formula	symmetry	functional	remark	result
tetragonal AgIn2AsSe2	No. 119	Boltzmann equation in r²SCAN+rVV10	without scattering by electrons	highest-to-lowest directional ratio of lattice thermal conductivity κ_l at 300 K obtained by solving the BTE with r2SCAN force constants 2.25; smallest principal value of the lattice thermal conductivity tensor at 300 K from the Boltzmann transport equation with r²SCAN 0.73 W/m-K; BTE-calculated mean phonon thermal conductivity κ_ph at 300 K using the r²SCAN functional 1.34 W/m-K
monoclinic Mg2ZnTe3	No. 9	Boltzmann equation in r²SCAN+rVV10	-	highest-to-lowest directional ratio of lattice thermal conductivity κ_l at 300 K obtained by solving the BTE with r2SCAN force constants 1.14; smallest principal value of the lattice thermal conductivity tensor at 300 K from the Boltzmann transport equation with r²SCAN 9.39 W/m-K; average phonon broadening relative to mode frequency at 300 K from the BTE with the r2SCAN functional 0.94 %; average κ_lat (r2SCAN+vdW, 300 K) 9.97 W/m-K
trigonal La2GdO3	No. 164	Boltzmann equation in r²SCAN	without scattering by electrons or spins; metallic, and in good metals electrons carry most of the heat; the lattice part leaves out scattering by electrons, so may be too high	highest-to-lowest directional ratio of lattice thermal conductivity κ_l at 300 K obtained by solving the BTE with r2SCAN force constants 1.25; smallest principal value of the lattice thermal conductivity tensor at 300 K from the Boltzmann transport equation with r²SCAN 21.93 W/m-K; BTE-calculated mean phonon thermal conductivity κ_ph at 300 K using the r²SCAN functional 25.55 W/m-K; direction-averaged κ_L (r2SCAN, 300 K, 50 nm grains) 10.1 W/m-K
HgPt2S3	P-3m1	Boltzmann equation in r²SCAN	without scattering by electrons; metallic, and in good metals electrons carry most of the heat; the lattice part leaves out scattering by electrons, so may be too high	highest-to-lowest directional ratio of lattice thermal conductivity κ_l at 300 K obtained by solving the BTE with r2SCAN force constants 2.86; smallest principal value of the lattice thermal conductivity tensor at 300 K from the Boltzmann transport equation with r²SCAN 1.43 W/m-K; r²SCAN-calculated mean κ_ph at 300 K 3.2 W/m-K
tetragonal In2SnTe	No. 122	Boltzmann equation in r²SCAN	without scattering by electrons	highest-to-lowest directional ratio of lattice thermal conductivity κ_l at 300 K obtained by solving the BTE with r2SCAN force constants 1.07; smallest principal value of the lattice thermal conductivity tensor at 300 K from the Boltzmann transport equation with r²SCAN 3.99 W/m-K; r²SCAN-calculated mean κ_ph at 300 K 4.18 W/m-K
cubic BiPtS	No. 198	Boltzmann equation in r²SCAN	without scattering by electrons; metallic, and in good metals electrons carry most of the heat; the lattice part leaves out scattering by electrons, so may be too high	highest-to-lowest directional ratio of lattice thermal conductivity κ_l at 300 K obtained by solving the BTE with r2SCAN force constants 1.00; smallest principal value of the lattice thermal conductivity tensor at 300 K from the Boltzmann transport equation with r²SCAN 2.16 W/m-K; BTE-calculated mean phonon thermal conductivity κ_ph at 300 K using the r²SCAN functional 2.16 W/m-K
spinel cobalt chromite	-	Boltzmann equation in r²SCAN	without scattering by spins	highest-to-lowest directional ratio of lattice thermal conductivity κ_l at 300 K obtained by solving the BTE with r2SCAN force constants 1.00; smallest principal value of the lattice thermal conductivity tensor at 300 K from the Boltzmann transport equation with r²SCAN 49.91 W/m-K; r²SCAN-calculated mean κ_ph at 300 K 49.91 W/m-K
mullite-type Bi2Fe4O9	-	Boltzmann equation in r²SCAN	without scattering by spins	highest-to-lowest directional ratio of lattice thermal conductivity κ_l at 300 K obtained by solving the BTE with r2SCAN force constants 1.22; smallest principal value of the lattice thermal conductivity tensor at 300 K from the Boltzmann transport equation with r²SCAN 3.15 W/m-K; r²SCAN-calculated mean κ_ph at 300 K 3.57 W/m-K
Sc3AlN2	P63/mmc	Boltzmann equation in r²SCAN	without scattering by electrons; metallic, and in good metals electrons carry most of the heat; the lattice part leaves out scattering by electrons, so may be too high	highest-to-lowest directional ratio of lattice thermal conductivity κ_l at 300 K obtained by solving the BTE with r2SCAN force constants 1.67; smallest principal value of the lattice thermal conductivity tensor at 300 K from the Boltzmann transport equation with r²SCAN 7.03 W/m-K; r²SCAN-calculated mean κ_ph at 300 K 10.2 W/m-K
monoclinic VSCl	No. 12	Boltzmann equation in r²SCAN+rVV10	without scattering by spins	highest-to-lowest directional ratio of lattice thermal conductivity κ_l at 300 K obtained by solving the BTE with r2SCAN force constants 14.75; smallest principal value of the lattice thermal conductivity tensor at 300 K from the Boltzmann transport equation with r²SCAN 1.61 W/m-K; average κ_lat (r2SCAN+vdW, 300 K) 13.1 W/m-K
monoclinic Nd6C3F2	No. 12	Boltzmann equation in r²SCAN	without scattering by electrons; metallic, and in good metals electrons carry most of the heat; the lattice part leaves out scattering by electrons, so may be too high	highest-to-lowest directional ratio of lattice thermal conductivity κ_l at 300 K obtained by solving the BTE with r2SCAN force constants 3.23; smallest principal value of the lattice thermal conductivity tensor at 300 K from the Boltzmann transport equation with r²SCAN 1.13 W/m-K; r²SCAN-calculated mean κ_ph at 300 K 2.7 W/m-K
trigonal InGeO3	No. 162	Boltzmann equation in r²SCAN	-	highest-to-lowest directional ratio of lattice thermal conductivity κ_l at 300 K obtained by solving the BTE with r2SCAN force constants 1.85; smallest principal value of the lattice thermal conductivity tensor at 300 K from the Boltzmann transport equation with r²SCAN 12.70 W/m-K; mean fractional phonon linewidth ⟨Γ/ω⟩ at T = 300 K from r²SCAN 1.1 %; BTE-calculated mean phonon thermal conductivity κ_ph at 300 K using the r²SCAN functional 19.90 W/m-K
monoclinic FeSb4	No. 12	Boltzmann equation in r²SCAN	without scattering by electrons or spins; metallic, and in good metals electrons carry most of the heat; the lattice part leaves out scattering by electrons, so may be too high	highest-to-lowest directional ratio of lattice thermal conductivity κ_l at 300 K obtained by solving the BTE with r2SCAN force constants 1.43; smallest principal value of the lattice thermal conductivity tensor at 300 K from the Boltzmann transport equation with r²SCAN 5.66 W/m-K; r²SCAN-calculated mean κ_ph at 300 K 6.99 W/m-K
tetragonal Y2Sc2Tl2O	No. 139	Boltzmann equation in r²SCAN	without scattering by electrons; metallic, and in good metals electrons carry most of the heat; the lattice part leaves out scattering by electrons, so may be too high	highest-to-lowest directional ratio of lattice thermal conductivity κ_l at 300 K obtained by solving the BTE with r2SCAN force constants 3.21; smallest principal value of the lattice thermal conductivity tensor at 300 K from the Boltzmann transport equation with r²SCAN 2.64 W/m-K; r²SCAN-calculated mean κ_ph at 300 K 6.53 W/m-K
LiMn3I8	R-3m	Boltzmann equation in r²SCAN+rVV10	without scattering by electrons or spins; metallic, and in good metals electrons carry most of the heat; the lattice part leaves out scattering by electrons, so may be too high	highest-to-lowest directional ratio of lattice thermal conductivity κ_l at 300 K obtained by solving the BTE with r2SCAN force constants 3.33; smallest principal value of the lattice thermal conductivity tensor at 300 K from the Boltzmann transport equation with r²SCAN 0.47 W/m-K; BTE-calculated mean phonon thermal conductivity κ_ph at 300 K using the r²SCAN functional 1.20 W/m-K
tetragonal digallium pentatelluride	No. 87	Boltzmann equation in r²SCAN+rVV10	-	highest-to-lowest directional ratio of lattice thermal conductivity κ_l at 300 K obtained by solving the BTE with r2SCAN force constants 1.68; smallest principal value of the lattice thermal conductivity tensor at 300 K from the Boltzmann transport equation with r²SCAN 2.54 W/m-K; mode-averaged phonon linewidth normalized by frequency at 300 K in r2SCAN with van der Waals corrections 1.2 %; BTE-calculated mean phonon thermal conductivity κ_ph at 300 K using the r²SCAN functional 3.12 W/m-K